| Crystal | Symmetry | Theory | Remark | CBM effective mass [m₀] |
|---|---|---|---|---|
| ordered In0.4Ga0.6P0.4As0.6 | R3m | r2SCAN meta-GGA | - | 0.05 |
| Ac1 Na1 Se3 Sr2 Te1 | Pm | r2SCAN meta-GGA | - | 0.46 |
| Ac1 Na1 Pb2 S4 | I4/mmm | optB88-vdW | - | 0.18 |
| Sb2GaN2As | P3m1 | DFT (PBEsol) | doubtful: the gap is so narrow that the bands may be inverted | 0.13 |
| LiTlRuH6 | P312 | DFT-LDA | - | 0.64 |
| ordered Sc0.8Ga0.2N | C2/m | HISS | - | 0.34 |
| ordered AlP0.25As0.5Sb0.25 | P-42m | r2SCAN meta-GGA | - | 0.22 |
| Ba1 In2 P2 | R-3m | r2SCAN meta-GGA | - | 0.08 |
| B1 Be2 F2 Fr1 O3 | R32 | BEEF-vdW | - | 0.47 |
| Cd2 Mg1 O3 S1 Zn1 | Pm | DFT (PBEsol) | - | 0.15 |
| Bi4 Cl4 O1 S3 | P3m1 | BEEF-vdW | doubtful | 0.78 |
| Bi1 Ir1 Zr1 | F-43m | MN15-L | - | 0.14 |